Computed values

| formula | symmetry | method | result |
|---|---|---|---|
| La₅As₄Te | Immm | r2SCAN+rVV10 | n(La 5d) per atom summed over filled states 1.9; n(La 4f) per atom summed over filled states 0.2; occupied La 4f band centre relative to E_F -2.04 eV; n(As 4s) per atom summed over filled states 1.5; occupied As 4s band centre relative to E_F -10.27 eV; n(As 4p) per atom summed over filled states 3.8 |
| K2Ba2NpO6 | C2/m | r2SCAN+U | absolute value of eQV_zz/h at the barium nucleus 97.1 MHz; highest pure quadrupole resonance frequency of barium 50.3 MHz |
| triclinic bikitaite (Li₂Al₂Si₄O₁₁(OH)₂·H₂O) | - | r2SCAN | d_NN(H–O) 0.96 Å; d_NN(Si–O) 1.59 Å; d_NN(Al–O) 1.72 Å; d_NN(Li–O) 1.88 Å |
| C₈H₁₂I₂ | C2/c | r2SCAN+rVV10 | bulk modulus divided by modulus of rigidity 1.86; speed of longitudinal sound waves 2.53 km/s; transverse acoustic velocity 1.42 km/s; average sound velocity 1.58 km/s; Debye temperature 208 K; κ_ph,min 0.58 W/(m·K) |
| Ba2PtHfO6 | Fm-3m | r2SCAN | calculated smallest direct band-gap energy E_g,dir 2.11 eV; calculated band gap including spin-orbit coupling 2.01 eV |
| La₂ScSn | P4/mmm | r2SCAN | cell volume per atom 29.2 A^3/atom |
| RbNa(NH₂)₂ | Pnma | r2SCAN+rVV10 | absolute value of eQV_zz/h at the sodium nucleus 2.23 MHz; highest pure quadrupole resonance frequency of sodium 1.12 MHz |
| Y3MgFe | C2/m | r2SCAN | fractional change in magnetic moment per fractional change in volume 0.71; bulk modulus (K) 41.3 GPa |